Calculations on the (0001) face of α-quartz silica (slab thickness = 9.2 Å) with r2SCAN yield an E_vac − E_VBM of 8.8 eV. Experimentally, SiO2 (amorphous) has an ionisation energy of 9.4 eV.
With LDA, we obtain for a 2D form of rhombohedral ScSbSeTe2 (R3m, No. 160) (thickness of 2 layers) (remark: doubtful) a work function Φ of 3.6 eV.
Calculations on the (0001) surface of InC (P63/mmc) (12.5 Å film) with WC yield a work function Φ of 4.4 eV.
Calculations on Fe2Co3Ni3 (Pmmm) with PET-OMat-S (machine-learned potential) yield a shear modulus (VRH average) of 86.85 GPa and a VRH-averaged elastic modulus E of 224.2 GPa.
With LDA, we obtain for Mg_{In} in zincblende indium arsenide (sublattice concentration 1/16) a calculated gap between the highest occupied and lowest unoccupied levels of 0.000 eV.
Calculations on the (11-20) face of rhombohedral Si3C (R3m, No. 160) (slab thickness = 4.9 Å) with LDA yield a work function Φ of 5.2 eV.
Calculations on the (110) face of B2 ruthenium aluminide (slab thickness = 4.2 Å) with PBEsol (remark: doubtful) yield a mean density of states in a window of roughly ±0.2 eV centred on EF of 1.599 states/eV per atom.
Calculations on tetragonal AlSc2YN4 (I4/mmm, No. 139) with LDA yield a calculated bandgap energy of 0.2 eV.